Task: estimate the r²SCAN+rVV10 result for the ligand transfer F* + Si(CH3)4 → CH3* + SiF(CH3)3, which hands CH3 to a top Hf atom (originally bonded to 5 F and 3 O) on fluorine-terminated m-HfO2(-111) with a F surface density of 18.3 nm⁻² (1.31 nm² supercell) (remark: other bonds change too; the product has a lower form; the starting site has a lower form; the surface is metastable, as it has a lower form).
Answer: length of the newly formed C-Hf bond in the product 2.19 Å